Simulation summary

According to DD-RSH-CAM, Sb on Cd's site in zinc-blende CdTe (F-43m) has a Sb–Te nearest-neighbour bond length for charge +2 of 2.85 angstrom, a Sb dopant offset from the lattice site at q = +2 of 0.05 angstrom, a Sb–Te nearest-neighbour bond length for charge +1 of 2.88 angstrom, a Sb dopant offset from the lattice site at q = +1 of 0.21 angstrom, a Sb–Te nearest-neighbour bond length for charge 0 of 2.87 angstrom and a Sb dopant offset from the lattice site at q = 0 of 1.04 angstrom.